| Compound | Space group | System | Theory | Remark | Result |
|---|---|---|---|---|---|
| monoclinic FeB<sub>2</sub>O<sub>4</sub> | C2/c, monoclinic | Al at the Fe position (Al<sub>Fe</sub>), 1 in 4 | DFT-PBEsol | not the ground state | density of states within about 0.4 eV of the Fermi level 0.130 states/eV per atom; spin polarisation near the Fermi level -99.89 %; net spin moment of the cell 11 μB; largest spin moment on one atom 3.284 μB |
| IrGa2 | P-62m | neutral Ga vacancy (12-fold site), 27-atom cell | DFT (LDA) | - | density of states within about 0.4 eV of the Fermi level 0.349 states/eV per atom |
| rhombohedral V<sub>3</sub>Mo<sub>3</sub>Sn<sub>2</sub> | R32, rhombohedral | neutral Mo antisite on the Sn site (Mo<sub>Sn</sub>), 32-atom cell | DFT-PBEsol | - | density of states within about 0.4 eV of the Fermi level 0.638 states/eV per atom |
| tetragonal CoPtNi<sub>2</sub> | I-4m2, tetragonal | neutral N interstitial defect (N<sub>i</sub>), 32-atom cell | OFR2 | - | density of states within about 0.4 eV of the Fermi level 1.174 states/eV per atom; spin polarisation near the Fermi level -51.42 %; largest spin moment on one atom 1.873 μB |